VPBr (space group #186), 2D form, 3L by PBE+D3(BJ) (remark: doubtful) -> work function 4.12 eV
alpha-Hf, (11-20)-oriented surface, 4.8-Å-thick slab by PBE -> work function 3.37 eV; vs expt.: Hf (P63/mmc): work function = 3.6 eV (thermionic)